Calculated properties

Compound, Space group, Theory, Calculated smallest direct gap [eV]
KNO3, "R3m, rhombohedral", GW (G₀W₀@PBE), 7.161